DFT results

Task: estimate the ωB97M-V//ωB97X-D3(BJ) result for gaseous ScF2⁻ (singlet, anion of: scandium difluoride).
Answer: electronic energy of the triplet relative to the singlet 0.60 eV

Task: estimate the ωB97M-V//ωB97X-D3(BJ) result for gaseous Hf(NCO)2 (name: bis(isocyanato)hafnium).
Answer: electronic energy of the triplet relative to the singlet 0.66 eV

Task: estimate the PBE0-D3(BJ)//ωB97X-D3(BJ) result for gaseous PtO(OH)2 (name: dihydroxooxoplatinum).
Answer: electronic energy of the triplet relative to the singlet 0.32 eV

Q: What does r2SCAN-D4//ωB97X-D3(BJ) give for gaseous HfBr⁺ (singlet, cation of: hafnium monobromide)?
A: The electronic energy of the triplet relative to the singlet is 0.08 eV.

Q: What does r2SCAN-D4//ωB97X-D3(BJ) give for gaseous Al(acac)2⁻ (singlet, anion of: bis(acetylacetonato)aluminium) (remark: a ground state's spin is unsure)?
A: The electronic energy of the triplet relative to the singlet is 0.03 eV.

Q: What does B2GP-PLYP-D3(BJ)//ωB97X-D3(BJ) give for gaseous Sc(SH)2⁻ (singlet, anion of: bis(sulfanyl)scandium)?
A: The electronic energy of the triplet relative to the singlet is 0.51 eV.

Task: estimate the r2SCAN-D4//ωB97X-D3(BJ) result for gaseous PtCl3⁺ (singlet, cation of: platinum trichloride).
Answer: electronic energy of the triplet relative to the singlet 0.05 eV

Q: What does r2SCAN-D4//ωB97X-D3(BJ) give for gaseous RhCp(C2H4) (name: (cyclopentadienyl)(ethylene)rhodium)?
A: The electronic energy of the triplet relative to the singlet is 0.30 eV.

Q: What does PBE0-D3(BJ)//ωB97X-D3(BJ) give for gaseous Zr(OEt)2 (name: diethoxozirconium) (remark: a ground state's spin is unsure)?
A: The electronic energy of the triplet relative to the singlet is -0.01 eV.

Task: estimate the ωB97M-V//ωB97X-D3(BJ) result for gaseous ZrCl(NMe2)2⁻ (singlet, anion of: chlorobis(dimethylamido)zirconium).
Answer: electronic energy of the triplet relative to the singlet 0.35 eV

Task: estimate the B2GP-PLYP-D3(BJ)//ωB97X-D3(BJ) result for gaseous FeI(CO)4⁺ (singlet, cation of: tetracarbonyliodoiron).
Answer: electronic energy of the triplet relative to the singlet 0.62 eV and electronic energy of the quintet relative to the singlet 0.79 eV

Q: What does B2GP-PLYP-D3(BJ)//ωB97X-D3(BJ) give for gaseous RuBr4 (name: ruthenium tetrabromide)?
A: The electronic energy of the triplet relative to the singlet is 0.41 eV and the electronic energy of the quintet relative to the singlet is 0.40 eV.